Calculated properties

formula & case & theory & remark & result \\
\hline
reaction Mo((CH3)3CN)2(N(CH3)2)2* → Mo((CH3)3CN)(N(CH3)2)2* + (CH3)3CN* on Mo(110) precovered with 3.4 N(CH3)2 per nm² & 1.75 nm² cell & harmonic transition-state theory on optB88-vdW//rev-vdW-DF2 & the same calculation in rev-vdW-DF2 missed its lab check on clean surfaces' barriers; may be too fast, as any rise to the separated fragments isn't counted & log10 k$_{fwd}$ (s⁻¹) at 200 °C -9.6; log10 k$_{fwd}$ (s⁻¹) at 300 °C -7.0; log10 k$_{fwd}$ (s⁻¹) at 400 °C -5.3; log10 γ (reaction probability per gas-phase collision with the surface, no blocking by the layer, 300 °C) -18.7 \\
the reaction (CH3)2NNH2* → CH3N(CH2)NH2* + H* on Ir(111) & - & harmonic transition-state theory on rev-vdW-DF2 & this method missed its lab check on barriers & log10 k$_{fwd}$ (s⁻¹) at 200 °C 7.0; log10 k$_{fwd}$ (s⁻¹) at 300 °C 8.1; log10 k$_{fwd}$ (s⁻¹) at 400 °C 8.9; log10 of the backward rate constant in site⁻¹ s⁻¹ at 300 °C and unit coverages 3.9; log₁₀ of the surface reaction probability per collision from the gas phase at 300 °C 0.0 \\
CHOH(ads) → COH(ads) + H(ads) on Si-terminated NbSi$_2$(10$\bar{1}$2) & - & harmonic transition-state theory on r2SCAN+rVV10//rev-vdW-DF2 & the same calculation in rev-vdW-DF2 missed its lab check on barriers; the surface itself rearranges & log10 k$_{fwd}$ (s⁻¹) at 200 °C 6.8; log10 k$_{fwd}$ (s⁻¹) at 300 °C 8.0; log10 k$_{fwd}$ (s⁻¹) at 400 °C 8.9 \\
the reaction Ti(NH)F4* + H* → Ti(NH)F3* + HF* on N/Ti-terminated TiN(100) & - & harmonic transition-state theory on r2SCAN+rVV10//rev-vdW-DF2 & the same calculation in rev-vdW-DF2 missed its lab check on barriers; a reactant or product has no intact minimum & log10 of the forward rate constant in s⁻¹ at 200 °C, per site at unit coverages -6.0; log10 of the forward rate constant in s⁻¹ at 300 °C, per site at unit coverages -2.6; log10 of the forward rate constant in s⁻¹ at 400 °C, per site at unit coverages -0.3 \\
the reaction cyclo[CH2CH2CHCHCH]* → CpH* + H* on Si-terminated CoSi2(111) & - & harmonic transition-state theory on rev-vdW-DF2 & this method missed its lab check on barriers & log10 k$_{fwd}$ (s⁻¹) at 200 °C 7.6; log10 k$_{fwd}$ (s⁻¹) at 300 °C 8.7; log10 k$_{fwd}$ (s⁻¹) at 400 °C 9.5; log10 of the backward rate constant in site⁻¹ s⁻¹ at 300 °C and unit coverages 9.4 \\
O elimination from cyclo[C(CH$_2$CH$_3$)(O)CHCHCHCH]* to give (EtCp)* + O* on Ru(0001) & - & harmonic transition-state theory on RPBE//rev-vdW-DF2 & - & log10 k$_{fwd}$ (s⁻¹) at 200 °C 11.1; log10 k$_{fwd}$ (s⁻¹) at 300 °C 11.5; log10 k$_{fwd}$ (s⁻¹) at 400 °C 11.7; log10 of the backward rate constant in site⁻¹ s⁻¹ at 300 °C and unit coverages -0.1 \\
MoONCl$_2$* decomposition to MoONCl* + Cl* over Mo/N-terminated β-Mo$_2$N(001) & - & harmonic transition-state theory on RPBE//rev-vdW-DF2 & - & log10 k$_{fwd}$ (s⁻¹) at 200 °C 11.4; log10 k$_{fwd}$ (s⁻¹) at 300 °C 11.6; log10 k$_{fwd}$ (s⁻¹) at 400 °C 11.8; log10 of the backward rate constant in site⁻¹ s⁻¹ at 300 °C and unit coverages 9.7 \\
the reaction RhCl(PF3)* → RhCl* + PF3* on Rh(111) & - & harmonic transition-state theory on r2SCAN+rVV10//rev-vdW-DF2 & the same calculation in rev-vdW-DF2 missed its lab check on barriers; the slab's lower magnetic state isn't used & log10 k$_{fwd}$ (s⁻¹) at 200 °C 7.6; log10 k$_{fwd}$ (s⁻¹) at 300 °C 8.6; log10 k$_{fwd}$ (s⁻¹) at 400 °C 9.2; log10 of the backward rate constant in site⁻¹ s⁻¹ at 300 °C and unit coverages 10.7 \\
reaction TiF$_2$* + H* → TiF* + HF* on Si-terminated C54-TiSi$_2$(111) & - & harmonic transition-state theory on optB88-vdW//rev-vdW-DF2 & the same calculation in rev-vdW-DF2 missed its lab check on barriers; the saddle is only one stage's, and another may be higher; DFT didn't follow the whole path & log10 of the forward rate constant in s⁻¹ at 200 °C, per site at unit coverages -1.4; log10 of the forward rate constant in s⁻¹ at 300 °C, per site at unit coverages 1.1; log10 of the forward rate constant in s⁻¹ at 400 °C, per site at unit coverages 2.9; log10 of the backward rate constant in site⁻¹ s⁻¹ at 300 °C and unit coverages 11.4 \\
the reaction SiH3* → SiH2* + H* on Si-terminated TaSi2(10-12) & - & harmonic transition-state theory on optB88-vdW//rev-vdW-DF2 & the same calculation in rev-vdW-DF2 missed its lab check on barriers & log10 k$_{fwd}$ (s⁻¹) at 200 °C 10.0; log10 k$_{fwd}$ (s⁻¹) at 300 °C 10.5; log10 k$_{fwd}$ (s⁻¹) at 400 °C 10.9; log10 of the backward rate constant in site⁻¹ s⁻¹ at 300 °C and unit coverages 8.9 \\
decomposition of adsorbed Al(C$_2$H$_5$)$_2$ to adsorbed Al(C$_2$H$_5$) and adsorbed C$_2$H$_5$ on Al-terminated θ-CuAl$_2$(001) & - & harmonic transition-state theory on RPBE//rev-vdW-DF2 & - & log10 k$_{fwd}$ (s⁻¹) at 200 °C 12.1; log10 k$_{fwd}$ (s⁻¹) at 300 °C 12.2; log10 k$_{fwd}$ (s⁻¹) at 400 °C 12.2; log10 of the backward rate constant in site⁻¹ s⁻¹ at 300 °C and unit coverages 8.0 \\
CH$_3$NCH$_2$* → CH$_2$NCH$_2$* + H* on the Mo/Si-terminated (110) surface of tetragonal MoSi$_2$ & - & harmonic transition-state theory on r2SCAN+rVV10//rev-vdW-DF2 & the same calculation in rev-vdW-DF2 missed its lab check on barriers & log10 k$_{fwd}$ (s⁻¹) at 200 °C 3.9; log10 k$_{fwd}$ (s⁻¹) at 300 °C 5.5; log10 k$_{fwd}$ (s⁻¹) at 400 °C 6.6; log10 of the backward rate constant in site⁻¹ s⁻¹ at 300 °C and unit coverages 8.9; log₁₀ of the surface reaction probability per collision from the gas phase at 300 °C 0.0 \\